Compound & Symmetry & Case & Method & Remark & Classical electron capture barrier at charge 0 from the configuration coordinate diagram [eV] & Nonradiative electron capture barrier in the Marcus approximation, charge state 0 before capture [eV] \\
\hline
HfZrO4 & Pc & Sc on Hf's site next to interstitial H, net spin 0 μB at charge 0 and 1 μB at charge -1 & HSE06 & one charge is never the lowest (negative U); from an extrapolated curve; such barriers missed their lab check, and real ones can be far lower & 0.14 & 0.16 \\
BN (boron nitride) & F-43m & hydrogen interstitial (H_{i}), net spin 1 μB at charge 0 and 0 μB at charge -1, in a metastable form at charge -1 & r2SCAN & such barriers missed their lab check, and real ones can be far lower & 0.08 & 0.08 \\